DFT results

Calculations on the (100) surface of LaIr2In2 in I4/mmm (6.4 Å film) with BEEF-vdW (remark: doubtful: it includes the strain energy of another functional's geometry) yield an E_surf of 1.03 J/m².

With LDA, we obtain for a (11-20)-oriented GaHSiSr surface in P3m1 (film 8.3 angstroms in thickness) (remark: doubtful: it includes the strain energy of another functional's geometry) an E_surf of 1.04 J/m².